Task: estimate the HSE06+D3(BJ) result for a sheet of In6TeS2Se3 (Cm) (1 layer) (remark: doubtful).
Answer: ionization energy 6.3 eV

Task: estimate the r²SCAN+rVV10 result for an ultrathin sheet of monoclinic Bi₂SSeI₂ (Pm) (layer number N = 1) (remark: doubtful).
Answer: ionization energy 6.3 eV

In the lab, TiO2 (phase not stated) shows an ionisation energy of 7.3 eV.
Task: estimate the r2SCAN result for a (010)-oriented surface of brookite (TiO₂) (d_slab = 13.8 Å).
Answer: ionization energy 8.1 eV

Q: What does r²SCAN+rVV10 give for a (010)-oriented surface of double perovskite Ca₂CoTeO₆ (d_slab = 8.4 Å)?
A: The ionization energy is 5.5 eV.

Q: What does PBEsol give for the (001) surface of HgP2 (P43212) (19.6 Å film)?
A: The ionization energy is 4.8 eV.

Q: What does PBEsol give for a (010)-oriented surface of monoclinic NaMoO₃F (P2₁/m) (d_slab = 7.4 Å)?
A: The ionization energy is 8.1 eV.

Task: estimate the MGGAC result for an ultrathin sheet of monoclinic In₂Sb₄Se₄Te₅ (Cm) (2-layer stack) (remark: doubtful).
Answer: ionization energy 5.6 eV

Task: estimate the HSE06+D3(BJ) result for an ultrathin sheet of rhombohedral Po₃Bi₂ (R3̄m) (3-layer stack).
Answer: ionization energy 4.9 eV

Q: What does LDA give for the (100) surface of K2NaNbSe4 (I-42m) (15.9 Å film) (remark: doubtful: the cells may differ in a second way, such as a distortion that only some of them made, so their differences needn't come from the stated change)?
A: The ionization energy is 5.8 eV.

Task: estimate the r2SCAN result for a (112̄0)-oriented surface of hexagonal BaCaS₂ (P6₃/mmc) (d_slab = 6.2 Å).
Answer: ionization energy 3.9 eV

Task: estimate the PBEsol result for a (110)-oriented surface of cubic Fr₂ScInCl₆ (Fm3̄m) (d_slab = 11.6 Å).
Answer: ionization energy 5.5 eV

Q: What does PBEsol give for a Si substitutional on C in a sheet of CoC₄N₂H₄Cl₂ (1/8 substitution) (remark: doubtful: the cell isn't fully relaxed)?
A: The ionization energy is 4.4 eV.

Q: What does HSE06 give for a (100)-oriented surface of tetragonal GaAl₂N₃ (I4̄m2) (d_slab = 6.3 Å)?
A: The ionization energy is 6.4 eV.

When CdSe (phase not stated) is measured, the ionisation energy is 6.62 eV (single crystal, (110) face, 1x1 surface).
Task: estimate the PBEsol result for a (110)-oriented surface of zinc-blende CdSe (F4̄3m) (d_slab = 4.3 Å).
Answer: ionization energy 5.7 eV

Task: estimate the HSE06 result for a (110) film of RbScO2 (about 10 Å thick (on the ordered crystal's own axes), with Na for the outermost Rb).
Answer: ionization energy 5.7 eV

Q: What does MS0 give for a (100)-oriented surface of tetragonal KAg₂PSe₄ (I4̄2m) (d_slab = 3.4 Å)?
A: The ionization energy is 5.4 eV.